Computed values

## Si2CGe (I-42d, #122), ε_biax = -1% in the (001) plane
r2SCAN meta-GGA results
lowest optical phonon at the zone centre (negative if imaginary): 162.7 cm⁻¹

## ZrSSe (P3m1, #156)
rev-vdW-DF2 results
elastic constant C33: 39.89 GPa
elastic constant C44: 11.51 GPa

## PbLaSn2O6 (R32)
MACE-MPA-0 (machine-learned potential) results
formation energy: -2.01 eV/atom

## TaN (P63mc, #186)
r2SCAN meta-GGA results
lattice constant a: 3.138 Å
lattice constant c: 6.096 Å
density: 12.45 g/cm³
mean distance to the nearest neighbour: 1.967 Å
experiment: TaN (phase not stated): density 14.4 g/cm³

## AgInBr2 (P-3m1)
B3LYP results
calculated band gap: 2.74 eV

## MoVSe4 (P-6m2), -0.75% biaxial strain in the (0001) plane
DFT-LDA results
calculated band gap: 0.00 eV

## WMo3Se8 (Pmm2, #25), ε_biax = -1.5% in the (010) plane
optB88-vdW results
hole mass (harmonic mean over directions): 1.072 m_e
energy relative to the unstrained cell: 6.380 meV/atom
mean in-plane stress, positive in tension: -3.242 GPa

## CuPt-ordered InGaAs2 (R3m, #160), under uniaxial strain of +0.5% in the [0001] direction
DFT (PBEsol) results
lattice constant a: 4.156 Å
lattice constant c: 20.55 Å
density: 5.420 g/cm³
mean distance to the nearest neighbour: 2.510 Å
shortest distance from In to its first shell of neighbours: 2.589 Å
longest distance from In to its first shell of neighbours: 2.638 Å